[r²SCAN] CeMgScN₃ (Imm2): ρ = 5.36 g/cm3, E_compound − E_competing phases = 51 meV per atom, E_coh = 5.57 eV atom⁻¹
[r²SCAN+rVV10] Cu₂SeO₆ (P-1): ρ = 4.48 g/cm3, E_compound − E_competing phases = 40 meV per atom, E_coh = 3.76 eV atom⁻¹